First-principles data

Crystal; Symmetry; Theory; Remark; Magnetization M [Bohr magnetons per atom]
ThPt2; I4/mmm; r2SCAN+rVV10; -; 0.0
TlMnPO4; P63, No. 173; r2SCAN+U; -; 0.0
Gd3CHSe2; R3m, No. 160; GGA-PBE; -; 1.0
CaPt4Si3; P4/mmm, No. 123; r2SCAN meta-GGA; -; 0.0
MgSn2F6; Fdd2, No. 43; r2SCAN meta-GGA; -; 0.0
ullmannite-type PdSbS; -; GGA-PBE; -; 0.0
Cu2(AsO4)Br; P21/m, No. 11; r2SCAN+rVV10; -; 0.0
SmSF; P4/nmm, No. 129; r2SCAN meta-GGA; 4f moments left out; 0.0
KCaBi; P4/nmm, No. 129; optB86b-vdW; -; 0.0
aluminium arsenite (AlAsO3); P-31m, No. 162; r2SCAN+rVV10; -; 0.0
HgIBr; Cm; r2SCAN+D4; -; 0.0
Rb3GdCl6; P21/c; r2SCAN+rVV10; the magnetic order is undecided; 0.7
sodium dichromate(VI) (Na2Cr2O7); C2/m, No. 12; r2SCAN meta-GGA; -; 0.0
Dy2SiTe; R-3m; GGA-PBEsol; 4f moments left out; 0.0
Mn2OF2; Cc; r2SCAN meta-GGA; -; 0.0
Ta2CSe2; P-3m1, No. 164; r2SCAN+rVV10; -; 0.0